rhombohedral LaPt4Zn2Al (R-3m), (10-10) surface, t_film = 6.2 Å | DFT-r2SCAN | average DOS within approximately ±0.2 eV of the Fermi level 0.406 states/eV per atom
Cu2Pd4AuSn (Amm2) | DFT-r2SCAN | Pd–neighbour distance averaged over the 12 closest atoms 2.778 Å
tetragonal Fe2ZnAl (I-4m2), (100) surface, t_film = 3.6 Å | PBEsol+SOC (remark: doubtful: it includes the strain energy of another functional's geometry) | specific surface energy 1.93 J/m2
rhombohedral Cr3GaTiSe8 (R3m), neutral Se_{i} defect, 26-atom supercell | vdW-DF2 | net spin magnetisation per cell 17.92 Bohr magnetons | largest atomic spin magnetic moment 2.858 Bohr magnetons
tetragonal Au12AgZn3 (P4/mmm), neutral V_{Au} defect (site 3 of 5), 32-atom supercell | DFT-PBEsol | average DOS within approximately ±0.4 eV of the Fermi level 0.296 states/eV per atom
ScSbSe2Te, neutral Te_{Sb} defect (site 3 of 3) in a sheet, 30-atom cell, μ_i = μ_i(pure element) | DFT (LDA) (remark: doubtful: it includes the strain energy of another functional's geometry) | defect formation energy 1.26 eV
cubic TiTaMoRh (F-43m), (110) surface, t_film = 8.8 Å | HSEsol+SOC | average DOS within approximately ±0.2 eV of the Fermi level 0.510 states/eV per atom
orthorhombic MgAlNO (Pca2_1), Ca_{Mg} defect, sublattice concentration 1/8 | DFT-HSE06 | calculated widest gap in the density of states around E_F 4.204 eV | calculated electronic gap between occupied and empty levels 4.204 eV
trigonal Cu2Al3 (P-3m1), Ge_{Cu} defect, sublattice concentration 1/12 | DFT-PBEsol (remark: doubtful) | substitution energy E_sub 1.68 eV
rhombohedral Ti2Fe3Ge2 (R3m), neutral V_{Ge} defect (11-fold site), 28-atom supercell | DFT-PBEsol | average DOS within approximately ±0.4 eV of the Fermi level 0.933 states/eV per atom | spin polarization around the Fermi energy -27.67 % | net spin magnetisation per cell 5.907 Bohr magnetons | largest atomic spin magnetic moment 1.555 Bohr magnetons
tetragonal SrIrBN (P4/nmm), (100) surface, t_film = 16.9 Å | rMS-RPBEl | work function φ 3.42 eV
AgAlTe2 (I-42d), Sn substituting for Te, 1 in 16 | DFT-r2SCAN | substitution energy E_sub 2.28 eV